formula & space group & theory & Cu 3d PDOS per atom integrated over occupied states & occupied Cu 3d band center relative to the valence band maximum [eV] & Ni 3d PDOS per atom integrated over occupied states & occupied Ni 3d band center relative to the valence band maximum [eV] & F 2p PDOS per atom integrated over occupied states & occupied F 2p band center relative to the valence band maximum [eV] \\
\hline
Cu3NiF6 & C2/m & r²SCAN+U & 9.5 & -2.78 & 8.1 & -3.69 & 5.7 & -5.14 \\